Simulation summary

crystal  symmetry  functional  remark  spin moment at the Fe site [μ_B]  spin moment at the O site [μ_B]
lead hexaferrite  P63/mmc, No. 194  HSE06+D3  D3 may have made this false  3.99  0.39